Computed values

compound  space group  case  method  remark  defect formation energy [eV]
Pt$_2$B  #70  neutral Pt vacancy ($\mathrm{V_{Pt}}$), 24-atom cell, B-rich  hybrid DFT (HSE06)  doubtful: it includes the strain energy of another functional's geometry  1.16
In$_5$GaP$_4$Sb$_2$  #21  neutral Sb antisite on the In site ($\mathrm{Sb_{In}}$) (site 1 of 3), 24-atom cell, from the pure elements  hybrid DFT (HSE06)  doubtful: it includes the strain energy of another functional's geometry  2.14
LiGaI4  I-4  neutral Li vacancy, 48-atom cell, from the pure elements  PET-OMat-S (machine-learned potential)  -  2.63
Ti$_3$Mo$_2$Si$_3$  #38  neutral Si vacancy ($\mathrm{V_{Si}}$) (site 3 of 4), 32-atom cell, from the pure elements  hybrid DFT (HSE06)  doubtful: it includes the strain energy of another functional's geometry  3.89
ScInGa2N4  C2/m  neutral Ga-on-Sc antisite, 32-atom cell, from the pure elements  r2SCAN-L  doubtful: it includes the strain energy of another functional's geometry  3.86
Pb$_6$SnSe$_4$Te$_3$  #8  neutral Pb vacancy ($\mathrm{V_{Pb}}$) (site 1 of 6), 42-atom cell, from the pure elements  AM05  doubtful: it includes the strain energy of another functional's geometry  1.94
Tl$_2$PbZrS$_4$  #15  neutral Tl antisite on the Zr site ($\mathrm{Tl_{Zr}}$), 32-atom cell, from the pure elements  hybrid DFT (HSE06)  doubtful: it includes the strain energy of another functional's geometry  6.20
Cd$_2$Sn$_3$ZnO$_6$  #8  neutral Cd vacancy ($\mathrm{V_{Cd}}$) (4-fold site), 24-atom cell, from the pure elements  mBEEF  doubtful: it includes the strain energy of another functional's geometry  1.92
TaRu$_3$  #194  neutral Ru vacancy ($\mathrm{V_{Ru}}$), 24-atom cell, Ru-rich  TM  doubtful: it includes the strain energy of another functional's geometry  2.61
Tl$_3$BO$_3$  #176  neutral O vacancy ($\mathrm{V_{O}}$), 28-atom cell, from the pure elements  DFT (PBEsol)  -  4.71
BaRh$_2$B$_2$  #139  neutral B self-interstitial ($\mathrm{B_{i}}$), 25-atom cell, from the pure elements  DFT (PBEsol)  -  0.99
NbVRu$_2$  #123  neutral Nb vacancy ($\mathrm{Vac_{Nb}}$), 32-atom cell, from the pure elements  DFT (PBEsol)  -  2.71